{"compound": "amorphous InGaZnO₄ generated with a cooling rate of 270 K/ps", "system": "Zn atom (bonded to 4 O; 3.60 Å from the defect) at interstitial H (charge -1; as H on metal; nearest metals Zn at 1.6 Å, Zn at 1.8 Å, In at 2.7 Å, Zn at 3.2 Å and Zn at 3.6 Å)", "method": "r2SCAN", "remark": "not checked against measurements; a learned potential made the glass; the structure isn't a minimum in HSE06; usually not the lowest form at this charge; without the cell's charged background, about 0.2 eV higher per unit of positive charge; with the core hole its sign may differ", "initial-state Zn 1s binding-energy shift (relative to its element's mean in the defect-free film) [eV]": -0.72, "initial-state Zn 1s binding-energy shift (relative to the same atom without the defect) [eV]": 0.00}